First-principles data

At the r²SCAN level, Mn substituting for Mo at the coincidence interface of tetragonal MoSi2(110) with Si-terminated 3C-SiC(111) (one solute atom per 0.71 nm², matched at 4:9 surface cells, rotated by 0.1°, SiC strained by -2% and -2.3%) (remark: not checked against measurements; an idealized interface, with no sites tried inside the SiC) shows a bulk-to-free-surface segregation energy of a substitutional solute, bulk MoSi₂ to MoSi₂ fracture surface (negative ⇒ segregation favoured) of -1.36 eV.

According to r²SCAN, substitutional Ru on Mo sites at the MoSi₂(110)/TiN(111) interface (tetragonal MoSi₂, Ti-terminated TiN) (one solute atom per 0.71 nm², matched at 4:9 surface cells, rotated by 0.1°, TiN strained by 0.9% and 0.6%) (remark: not checked against measurements; an idealized interface, with no sites tried inside the TiN; the conductor would break within itself first) has a free-surface segregation energy E_seg^FS (solute on the TiN fracture surface, referenced to a substitutional site in bulk MoSi₂, negative if bound) of 1.38 eV.